Computed values

HoCuMnSn2 (space group P4/nmm, tetragonal) was studied in GGA-PBE, where its volume equals 21.1 Å³/atom. Within GGA-PBEsol, Pb4Se3Te (space group C2/m) (+0.75% biaxial strain in the (100) plane) is found to have a volume of 29.8 Å³/atom. Within GGA-PBE, SrPt2 (space group Fd-3m) is found to have a volume of 20.4 Å³/atom. Within MACE-MPA-0 (machine-learned potential), CSi3 (space group P-4m2, tetragonal) (remark: doubtful: it relaxed to a cell whose proportions differ from the given one's by over 8%) is found to have a volume of 14.4 Å³/atom.